First-principles data

crystal & symmetry & system & theory & remark & E_surf [J/m²] \\
\hline
NaLi2BaYCd2Sb4 & P21/m & (102) surface & r2SCAN meta-GGA & - & 0.45 \\
(101)-oriented LiNaTe surface & P4/nmm, tetragonal & - & r2SCAN+rVV10 & - & 0.28 \\
(210)-oriented NiCo surface & Pm-3m, cubic & - & r2SCAN meta-GGA & perhaps lowered by a distortion & 2.35 \\
Co3Mn10N13 & R3m & (0001) surface & r2SCAN meta-GGA & - & 1.13 \\
(151)-oriented Mo₂W₂Ta₅B₂ surface & Cmmm, orthorhombic & - & r2SCAN meta-GGA & - & 3.44 \\
(210)-oriented Mg₄Si₆O₆N₆Te surface & P-43m, cubic & - & r2SCAN meta-GGA & may be polar & 1.90 \\
Ga13O2N11 & I-4m2 & (001) surface & DFT (PBEsol) & - & 0.69 \\
(10-11)-oriented AlAg₃BaSi surface & P-6m2, hexagonal & - & DFT (PBEsol) & - & 0.76 \\
(010)-oriented GaNbSi surface & Fdd2, orthorhombic & - & r2SCAN meta-GGA & - & 1.93 \\
(110)-oriented Cs₂Si₂Te₂Se₃ surface & P2₁3, cubic & - & r2SCAN+rVV10 & - & 0.20 \\
Tl2GaGe2Si2BO12 & C2/c & (001) surface & r2SCAN meta-GGA & - & 0.68 \\
Mg2Ti6Zn & I4/mmm & (001) surface & r2SCAN+rVV10 & - & 1.47 \\